Computed values

PdCsRbC2 (space group P3m1)
functional: DFT (PBEsol)
elastic constant C33: 236.2 GPa
elastic constant C44: 4.37 GPa
VRH Poisson's ratio: 0.325

Ti5NbC6 (space group P-3m1), ε_[0001] = +1.5%, uniaxial
functional: PET-MAD-S 1.6 (machine-learned potential)
E_strained − E_unstrained: 2.766 meV atom⁻¹
uniaxial tensile stress (negative in compression): 5.823 GPa

GaAg2EuGe (space group I4mm)
functional: hybrid DFT (HSE06)
S-wave velocity of the polycrystalline material: 1.994 km s⁻¹
elastic-constant Debye temperature TD: 237.8 K

HfPd2Zn (space group P63/mmc)
functional: HISS
N(E) within ~0.2 eV of EF: 0.427 states/eV per atom

MoMgSrBaO6 (space group F-43m), under 10 GPa pressure
functional: DD-r2SCANH
calculated direct gap Eg,dir: 4.342 eV

MgCd4S5 (space group Imm2)
functional: DFT (r2SCAN)
ε∞ (isotropic average): 5.058
isotropically averaged refractive index n(λ → ∞): 2.249

hexagonal OsB
functional: DFT (r2SCAN)
N(E) within ~0.2 eV of EF: 0.243 states/eV per atom
Fermi velocity averaged over the Fermi surface: 7.914 10⁵ m/s
isotropically averaged Drude plasma energy: 6.564 eV
ħω_p,ab: 7.202 eV
Drude ħω_p (c-axis component): 5.053 eV
ρ0λ averaged over transport directions: 10.21 10⁻¹⁶ Ω m²

PF5 (space group P63/mmc), under 1.5 GPa pressure
functional: HSE06+D3
remark: doubtful: two programs disagree under rVV10
unit-cell edge length a: 5.370 angstrom
c: 5.921 angstrom
relative volume change: -10.13 %
observed: PF5 (hexagonal, P63/mmc) at ambient pressure: a = 5.563, c = 6.176 Å (frozen solid)

Hf6Te3Se (space group Amm2)
functional: HSE12s
N(E) within ~0.4 eV of EF: 0.351 states/eV per atom

CoNi3Pt2 (space group P3m1)
functional: MACE-MPA-0 (machine-learned potential)
bulk modulus B0: 218 GPa

AuInSn (space group R-3m)
functional: DFT (r2SCAN)
cell volume per atom: 24.4 Å^3/atom

NiPtMn4 (space group Cmmm)
functional: MVS
N(E) within ~0.2 eV of EF: 1.061 states/eV per atom
spin polarisation of the electronic states near the Fermi level: 36.18 %
highest spin magnetic moment among all atomic sites: 3.087 μ_B

KSrP (space group F-43m)
functional: hybrid DFT (HSE06)
remark: doubtful
directionally averaged hole effective mass (harmonic mean): 1.356 mₑ

Al3PtLa (space group I4mm)
functional: TPSS
N(E) within ~0.2 eV of EF: 0.506 states/eV per atom

V3NbS10 (space group Pm)
functional: HSE06+D3(BJ)
calculated band gap: 0.72 eV

SnZnAg2S4 (space group Pc)
functional: PET-MAD-S 1.6 (machine-learned potential)
remark: without LO-TO splitting
highest phonon wavenumber at q = 0 (without LO–TO splitting): 336 cm⁻¹